Task: estimate the DFT-LDA result for TiPtNiZn intermetallic (#22) (remark: doubtful: the average over energy may be far from the value at the Fermi level itself, and can even change the other way).
Answer: density of states N(E) averaged over approximately E$_F$ ± 0.4 eV 0.681 states/eV per atom

Task: estimate the HISS result for Fe$_2$CoPtNi$_2$ intermetallic (#99) (biaxially strained by -2.4% in the (110) plane, cell otherwise fixed) (remark: doubtful: it relaxed to a cell whose proportions differ from the given one's by over 8%).
Answer: total magnetic moment per atom 1.77 μB/atom